First-principles data

LiLaAs(10-10) slab [P-6m2, hexagonal]; r2SCAN (remark: on the La side of (10−10), next to La); barrier to splitting adsorbed CH4 in r2SCAN: 1.08 eV; barrier to splitting gaseous CH4 in r2SCAN: 0.959 eV; energy of CH4's fragments side by side in r2SCAN: -0.85 eV; transition-state energy for splitting CH4 in r2SCAN: 0.96 eV
Hf₆Os₇Al₁₆(111) slab [Fm-3m, cubic]; r2SCAN (remark: on the Hf side of (111), next to Hf); barrier to splitting adsorbed CH4 in r2SCAN: 0.65 eV; barrier to splitting gaseous CH4 in r2SCAN: 0.424 eV; transition-state energy for splitting CH4 in r2SCAN: 0.42 eV
FePd₇(114) slab [I4/mmm, tetragonal]; r2SCAN (remark: on (114), next to Pd); barrier to splitting adsorbed CH4 in r2SCAN: 0.84 eV; barrier to splitting gaseous CH4 in r2SCAN: 0.727 eV; energy of CH4's fragments side by side in r2SCAN: 0.20 eV; transition-state energy for splitting CH4 in r2SCAN: 0.73 eV
Sc₅Ge₄(010) slab [Pnma, orthorhombic]; r2SCAN (remark: on (010), C next to Sc, H to Ge and Sc); barrier to splitting adsorbed CH4 in r2SCAN: 0.87 eV; barrier to splitting gaseous CH4 in r2SCAN: 0.759 eV; energy of CH4's fragments side by side in r2SCAN: -0.15 eV; transition-state energy for splitting CH4 in r2SCAN: 0.76 eV
CaZn(010) slab [Cmcm, orthorhombic]; r2SCAN (remark: on (010), C next to Ca, H to Ca and Zn); barrier to splitting adsorbed CH4 in r2SCAN: 1.25 eV; barrier to splitting gaseous CH4 in r2SCAN: 1.17 eV; energy of CH4's fragments side by side in r2SCAN: 0.02 eV; transition-state energy for splitting CH4 in r2SCAN: 1.17 eV
LiPrP(001) slab [P4/nmm, tetragonal]; r2SCAN (remark: on (001), next to Pr); barrier to splitting adsorbed CH4 in r2SCAN: 0.78 eV; barrier to splitting gaseous CH4 in r2SCAN: 0.688 eV; energy of CH4's fragments side by side in r2SCAN: -1.03 eV; transition-state energy for splitting CH4 in r2SCAN: 0.69 eV
MgZr₃N₄(100) slab [I4/mmm, tetragonal]; r2SCAN (remark: on (100), C next to Zr, H to N and Zr); barrier to splitting adsorbed CH4 in r2SCAN: 1.19 eV; barrier to splitting gaseous CH4 in r2SCAN: 1.069 eV; transition-state energy for splitting CH4 in r2SCAN: 1.07 eV
CsTeSe₃(10-2) slab [P2₁/c, monoclinic]; r2SCAN (remark: on (10−2), next to Se); barrier to splitting adsorbed CH4 in r2SCAN: 2.72 eV; barrier to splitting gaseous CH4 in r2SCAN: 2.635 eV; energy of CH4's fragments side by side in r2SCAN: 1.12 eV; transition-state energy for splitting CH4 in r2SCAN: 2.63 eV